Within r²SCAN, intermetallic LaPdAl (P-6m2) is found to have an average DOS within approximately ±0.2 eV of the Fermi level of 0.764 states/eV per atom, a mean Fermi velocity ⟨v_F⟩ of 4.551 10⁵ m/s, an isotropically averaged Drude plasma energy of 4.532 eV, an intraband plasma energy for polarisation parallel to the basal plane of 4.737 eV, a Drude ħω_p (c-axis component) of 4.089 eV and an orientationally averaged ρλ figure of merit of 12.69 10⁻¹⁶ Ω m².